Computed values

silicon, H_i center, D_3d configuration in charge state +1 / PBEsol at r2SCAN's lattice / mean H–Si distance over 2 neighbors of the defect H atom in a 64-site cell with one k-point 1.595 Å
orthorhombic disilicon dinitride oxide [Cmc21, #36], (Vac_O + H_i) complex, Cs-symmetric defect, net charge +1 / RPBE at r2SCAN's lattice (remark: the H fills the vacancy) / average distance between the defect H atom and 2 neighboring Si atoms 1.690 Å